Computed values

InAl₄AsSb₃P (Cm, monoclinic); PBEsol; formation energy from the elements -0.20 eV atom⁻¹
Hf2Ta5C7 (R-3m); r²SCAN; formation energy from the elements -0.88 eV atom⁻¹
AgSnSb (F4̄3m, cubic); WC (remark: doubtful: it includes the strain energy of another functional's geometry); formation energy from the elements 0.04 eV atom⁻¹
GeSeTe (P21/m), sheet, 1 layer; r²SCAN (remark: doubtful: it includes the strain energy of another functional's geometry); formation energy from the elements -0.03 eV atom⁻¹
Y4Zr2As5P (Cm); MACE-MPA-0 (machine-learned potential); formation energy from the elements -1.43 eV atom⁻¹
Sr₃ZnNb₂O₉ (P3̄m1, trigonal); PBEsol; formation energy from the elements -2.82 eV atom⁻¹
ScTi₄In₅ (P4/mmm, tetragonal); optPBE-vdW (remark: doubtful: it includes the strain energy of another functional's geometry); formation energy from the elements -0.18 eV atom⁻¹
V2CoNi2Si4 (P3m1); r2SCAN+rVV10 (remark: doubtful: it includes the strain energy of another functional's geometry); formation energy from the elements -0.20 eV atom⁻¹
KAg₃ZrS₄ (P4̄3m, cubic); PBEsol; formation energy from the elements -0.79 eV atom⁻¹
Ni2CuS6 (C2/m); r2SCAN+D3(BJ); formation energy from the elements -0.33 eV atom⁻¹
ZrSnS₄ (Cm, monoclinic); r2SCAN+SOC (remark: doubtful: it includes the strain energy of another functional's geometry); formation energy from the elements -1.10 eV atom⁻¹
EuCu₂Si₂ (I4/mmm, tetragonal); PBEsol; formation energy from the elements -0.56 eV atom⁻¹